Computed values

TM run on Al2ZnB6 [P63/mmc] finished: density of states within about 0.4 eV of the Fermi level = 0.116 states/eV per atom, energy relative to the P6/mmm order with 50% unlike pairs = 5.226 meV/atom
SCAN run on NbTaSe5 [C2/m] finished: density of states within about 0.4 eV of the Fermi level = 0.550 states/eV per atom